First-principles data

- (110) RuZn4 surface in No. 87: r²SCAN E_vac − E_F 3.5 eV
- (111) V2WRe surface in No. 225: r²SCAN E_vac − E_F 4.0 eV
- YFe2B6 in Immm, (121) surface, no spin: r²SCAN E_vac − E_F 4.4 eV
- (110) Fe3Co7 surface in No. 123: r²SCAN E_vac − E_F 4.9 eV
- (210) Nb4CrSi3 surface in No. 140: r²SCAN E_vac − E_F 4.3 eV
- (110) La3Tl surface in No. 221: r²SCAN E_vac − E_F 2.8 eV
- C49 TiSi2 in Cmcm, (150) surface: r²SCAN+rVV10 E_vac − E_F 4.5 eV; vs measured: TiSi2 (Fddd): work function = 4 eV (approximate mid-value of reported values)
- TaNiSi in Pnma, (112) surface, no spin: r²SCAN+rVV10 E_vac − E_F 4.7 eV
- (102) Ta4GeB surface in No. 124: r²SCAN E_vac − E_F 4.2 eV
- (116) ZrPd2Si2 surface in No. 139: r²SCAN E_vac − E_F 4.2 eV
- (110) ZrBi2 surface in No. 58: r²SCAN E_vac − E_F 4.4 eV
- (21-30) Y3SiN2 surface in No. 194: GGA-PBEsol E_vac − E_F 2.4 eV
- (110) Pd2HfGa surface in No. 225: r²SCAN E_vac − E_F 4.2 eV
- (010) CaGe surface in No. 63: GGA-PBEsol E_vac − E_F 2.2 eV
- (312) TaW4 surface in No. 87: r²SCAN E_vac − E_F 4.2 eV
- (01-18) Zr5Pb2C3 surface in No. 166: r²SCAN E_vac − E_F 3.3 eV